Simulation summary

Q: What does DFT (r2SCAN) give for the Ge(Ga)-F(i) associate in wurtzite GaN (charge 0, Cs symmetry, local vibrational mode: the 5th highest of 8 found about its light atoms, mostly of atoms other than the defect's F, in a phonon gap) (remark: further local modes may be missing)?
A: The share of the mode's kinetic energy (on an N 2.28 Å from the defect's F) is 0.47, the share of the mode's kinetic energy (on an N 2.39 Å from the defect's F, the higher in share of 2 such) is 0.11, the share of the mode's kinetic energy (on an N 2.39 Å from the defect's F, the lower in share of 2 such) is 0.06, the share of the mode's kinetic energy (on an N 2.31 Å from the defect's F) is 0.05, the share of the mode's kinetic energy (on an N 2.43 Å from the defect's F) is 0.03 and the share of the mode's kinetic energy (on a Ge 1.95 Å from the defect's F) is 0.03.